Calculated properties

Compound & Symmetry & System & Theory & Energy of substitution [eV] \\
\hline
antiperovskite Ca$_3$SnO & #221 & Se at the O position, on 1 of 7 sublattice sites & HSE06 hybrid DFT & 3.5 \\